WC run on TiHfCN (space group R3m), neutral O interstitial, 28-atom cell finished: density of states N(E) averaged over approximately EF ± 0.4 eV = 0.245 states/eV per atom
GGA-PBEsol run on NbWCN (space group P3m1) finished: density of states N(E) averaged over approximately EF ± 0.4 eV = 0.273 states/eV per atom
GGA-PBE run on Ga4AsBi3 (space group Amm2) finished: density of states N(E) averaged over approximately EF ± 0.4 eV = 0.158 states/eV per atom
GFN1-xTB (tight binding) run on Si9C (space group R3m) finished: density of states N(E) averaged over approximately EF ± 0.4 eV = 0.090 states/eV per atom